With DFT-r2SCAN, we obtain for Au<sub>6</sub>MgLi<sub>5</sub> in P2/m, #10 a spectral width of the hyperbolic regime of 0.00 eV and an average interband contribution to Im(ε) in the 800–2500 nm range of 27.

With r2SCAN+rVV10, we obtain for InRb<sub>2</sub>P<sub>2</sub>S<sub>7</sub> in C2/m, #12 an In quadrupolar coupling magnitude of 153 MHz and a position of the highest-frequency peak in the indium NQR spectrum of 25.4 MHz.

Calculations on InPdTb in P-62m, #189 with DFT-r2SCAN yield an In 5p PDOS per atom integrated over occupied states of 2.2 and an occupied In 5p band center relative to the Fermi level of -2.32 eV.

With r2SCAN+rVV10, we obtain for C<sub>10</sub>H<sub>8</sub>O<sub>5</sub> in P-1, #2 a mean atoms-in-molecules (AIM) basin volume for C of 10.0 Å^3, a mean atoms-in-molecules (AIM) basin volume for H of 3.8 Å^3 and a mean atoms-in-molecules (AIM) basin volume for O of 16.9 Å^3.